Calculated properties

DD-PBE0 on HSE06 geometries run on wurtzite zinc oxide, As atom occupying an O lattice site, charge 0, spin 1/2, about Cs symmetry, nucleus: Zn with 3 O at 1.96 to 1.98 Å and 1 As at 2.35 Å, 2.35 Å from the atom with the most spin finished: CQ(⁶⁷Zn) = 16.6 MHz, ∫(ρ↑ − ρ↓) dV over the atom's Voronoi cell = 0.047 electrons